First-principles data

Compound	Symmetry	Functional	Remark	Theoretical width of the largest electronic gap close to EF [eV]
MgCu2SnSe4	I-4	HSE	doubtful	1.096